Simulation summary

When the Ar–vacancy complex in Rh (Fm-3m, no. 225) (Ar adjacent to 12 Rh) is calculated with r²SCAN, the vibrational energy ħω of Ar in the fixed host (lowest of three modes) is 21 meV, the vibrational energy ħω of Ar in the fixed host (middle of three modes) is 21 meV and the vibrational energy ħω of Ar in the fixed host (highest of three modes) is 21 meV.
We ran r²SCAN on interstitial argon (Ar_i) diffusion in CuAl2 (I4/mcm, no. 140) (at the highest saddle for diffusion along [001], Ar next to 8 Al, host Al displaced off the lattice sites) and found that its vibrational energy ħω of Ar in the fixed host (lowest of three modes) is 21 meV, its vibrational energy ħω of Ar in the fixed host (middle of three modes) is 27 meV and its vibrational energy ħω of Ar in the fixed host (highest of three modes) is 29 meV.